Computed values

compound	system	method	remark	result
(La + Cl)-doped rutile TiO2 (8-f.u. cell, 2 Ti replaced with La, 2 O replaced with Cl)	minimum-energy configuration among those examined, no residual stress, sp. gr. P1, rutile parent-cell axes (a ≤ b)	PBEsol on r2SCAN+rVV10 geometries	this method missed its lab check; the rutile cell is probably only metastable; the rutile cell is partly reconstructed	ε∞ along a 5.17; ε^∞_bb 5.17; high-frequency relative permittivity parallel to the c axis 5.61
antiparallel bilayer of MoSe2 on WSe2 midway between AbA BaB and AbA CbC stacking	stacking labeled bottom to top, anions in uppercase, strained to a common lattice constant, applied out-of-plane field D/ε0, positive upward, fixed atomic positions	r2SCAN+rVV10	not checked against measurements	energy relative to AbA BaB stacking at 2 V/nm 23.03 meV per unit cell
amorphous InGaZnO4 with a low mass density of 4.75 g cm⁻³	O atom (bonded to 1 Ga and 2 Zn at 1.76 to 1.97 Å), defect-free, melt-quenched sample 5	LAK on r2SCAN geometries	such values missed their lab check; a learned potential made the glass; the sign means little, as η is near 1	¹⁷O quadrupolar coupling constant C_Q 4.39 MHz
rutile TiO2	(101) film clamped to the lattice of SnO2, space group Pc, the ideal rutile cell's axes, single domain at 0 K and fixed strain	DFT-PBEsol	the same calculation in r2SCAN+rVV10 missed its lab check; the cell is polar, so this may be a frozen ferroelectric's response; undoped rutile TiO2 comes out much too soft	min. principal dielectric constant (static) 36.4; principal static dielectric constant ε2 (ε1 ≤ ε2 ≤ ε3) 41.0; static relative permittivity εr (maximum principal value) 186
Nb + Hg system (two neutral atoms in free space)	classical trajectories on the repulsive branch of the lowest potential curve found, at the stated c.m. energy	scalar-relativistic LDA	not checked against measurements	momentum-transport cross section for collisions at 100 eV 5.37 Å²; momentum-transport cross section for collisions at 300 eV 3.48 Å²; momentum-transport cross section for collisions at 1000 eV 2.03 Å²; momentum-transport cross section for collisions at 3000 eV 1.13 Å²
IrF* -> Ir* + F* on IrAl(110) terminated by both Al and Ir	-	harmonic transition-state theory on RPBE//rev-vdW-DF2	-	log10 of the forward rate coefficient in s⁻¹ at 200 °C 0.4; log10 of the forward rate coefficient in s⁻¹ at 300 °C 2.5; log10 of the forward rate coefficient in s⁻¹ at 400 °C 4.0; common logarithm of the rate constant of the back reaction in s⁻¹ per site, at 300 °C and unit coverages 4.4
MoF2(ads) → MoF(ads) + F(ads) on Si-terminated Mo3Si(110)	-	RPBE//rev-vdW-DF2	this method puts whole depositions too far uphill	reaction energy for separately adsorbed reactants and products -0.54 eV
single Sn atom adsorbed on Mo(110)	-	transition-state theory on RPBE with r2SCAN+rVV10's prefactor	the same calculation in r2SCAN+rVV10 missed its lab check on barriers	adatom hop rate per path along the easy diffusion direction at 25 °C 930000 s⁻¹; adatom hop rate per path along the easy diffusion direction at 100 °C 1.7e+07 s⁻¹; adatom hop rate per path along the easy diffusion direction at 250 °C 4.9e+08 s⁻¹; adatom hop rate per path along the easy diffusion direction at 400 °C 3.1e+09 s⁻¹
a free-standing (101) film of 6 cation layers cut from tetragonal (P42/nmc) HfO2	indexed on a 3.6 × 3.6 × 5.2 Å cell, bare, doped with 1 Zr for Hf per 45 Å² cell, dopants in the outermost cation layer	LDA on r2SCAN+rVV10 geometries	the same calculation in r2SCAN+rVV10 missed its lab check; the doped film is only metastable; the doped film is only metastable with the dopants in the middle	segregation energy from the film's middle (negative if favorable) -0.109 eV per Zr
hydroxylated (-111) face of monoclinic-phase HfO2 bearing 2.3 terminal and 2.3 bridging OH groups per square nanometer	Ru atom (in C5H5Ru; bonded to 5 C, and to 3 O and Hf of the surface) of the adsorbed product of the step O-H* + RuCp2 → O-Ru(C5H5)* + CpH, adsorbed at an areal density of 0.76/nm²	PBEsol ΔSCF on r2SCAN+rVV10 geometries	not checked against measurements; the product may have lower forms; less sure for a transition metal in a compound	core-level Ru 3d5/2 binding-energy shift (relative to Ru bonded to 10 C in gaseous RuCp2) 0.06 eV
clean Pt(111)	reaction [C2H4O]H* + MoO2Cl2 → [C2H4O]MoO2Cl* + HCl at a full inhibitor layer of ethanol (bound by EtOH → C2H5O* + ½ H2; 4.2 per nm²), 1.67 nm² supercell	optB88-vdW//r2SCAN+rVV10	not checked against measurements; an unconfirmed saddle; the reference layer relaxed to a lower form	transition-state energy relative to the separated reactants -0.14 eV; surface reaction barrier starting from the adsorbed state 0.40 eV
oxygen-vacancy–nitrogen complex near the interface of an amorphous Al2O3 film on amorphous InGaZnO4	0.7 angstroms inside the InGaZnO4 (amorphous) from interface 2	DFT-HSE06	one site in one model; not checked against measurements	N binding energy at fixed charge state q = +1 (free-atom reference, positive = bound) 5.15 eV; N binding energy at fixed charge state q = 0 (free-atom reference, positive = bound) 4.84 eV
gas-phase reaction SiI3OCH(CH2N(CH3)2)(CH3) → SiI3OCH(CH2NCH3)(CH3) + CH3	-	a collision-limit estimate on r2SCAN-D4//PBE0-D3(BJ) with Lindemann falloff	not checked against measurements; a species has a lower, rearranged form	common logarithm of an upper bound to k in s⁻¹ at 300 °C, N2 bath gas at 100 Pa -4.5
HfCp2Me2 adsorbed on bare θ-TaN(0001), ending in Ta	molecular adsorbate, areal density 1.12 nm⁻²	r2SCAN+rVV10	this method missed its lab check; partly dissociated, with a bond stretched by over 18%; the surface is metastable, as it has a lower form; at best metastable, as a reacted form is lower in r2SCAN+rVV10	adsorption energy, defined as E(adsorbate/surface) − E(surface) − E(free adsorbate) -3.14 eV
gas-phase dissociative ionization e⁻ + SiCl2(NMe2) → SiCl2⁺ + NMe2 + 2 e⁻	-	CCSD(T)//ωB97X-D3(BJ)	not checked against measurements	thermochemical threshold at 0 K 11.91 eV
the reaction star-C4* → CCC* + C* on Rh(111)	star-C4: three bare carbon atoms around a fourth	harmonic transition-state theory on optB88-vdW//rev-vdW-DF2	the same calculation in rev-vdW-DF2 missed its lab check on barriers	log10 of the forward rate coefficient in s⁻¹ at 200 °C 7.0; log10 of the forward rate coefficient in s⁻¹ at 300 °C 8.1; log10 of the forward rate coefficient in s⁻¹ at 400 °C 8.9; common logarithm of the rate constant of the back reaction in s⁻¹ per site, at 300 °C and unit coverages 1.5